Computed values

- the reaction MoOCl4* → MoOCl3* + Cl* on Mo(321) precovered with 16.2 B per nm², 1.11 nm² cell: harmonic transition-state theory on r2SCAN+rVV10//rev-vdW-DF2 (remark: the same calculation in rev-vdW-DF2 missed its lab check on clean surfaces' barriers; it may split as it lands; the search may have missed a lower arrangement of the layer; may be too fast, as any rise to the separated fragments isn't counted) log10 of the forward rate constant in s⁻¹ (200 °C) 12.4, log10 of the forward rate constant in s⁻¹ (300 °C) 12.4, log10 of the forward rate constant in s⁻¹ (400 °C) 12.4
- Zn-doped cubic BN (F-43m) with 1.56% of the B sites substituted (1.3×10²¹ cm⁻³), periodic dopants in charge state q = 0, undoped lattice parameters from r2SCAN, w/o SOC: LAK on r2SCAN geometries (remark: not checked against measurements; its carriers are neither clearly free nor bound) magnetic moment per dopant 0.99 μB, magnetic moment on Zn 0.14 μB, magnetic moment on Zn's neighbors 0.40 μB
- monoclinic ZrO2 (P21/c), Si on Zr's site next to Sr on Zr's site, charge -1, spin 1/2, about C1 symmetry, nucleus: Zr with 7 O at 2.07 to 2.28 Å, 2.17 Å from the atom with the most spin: DD-PBE0 on HSE06 geometries (remark: this charge is never the stable one; the isotropic part lacks core polarization) axial ⁹¹Zr hyperfine coupling b (A∥ = a + 2b) -1.56 MHz
- amorphous gallium-zinc oxide (2:1 Ga:Zn), Ga atom (bonded to 4 O at 1.80 to 1.88 Å), defect-free, melt-quenched sample 8: r2SCAN (remark: such values missed their lab check; a learned potential made the glass) quadrupole coupling C_Q of ⁷¹Ga -18.3 MHz, field-gradient asymmetry η 0.24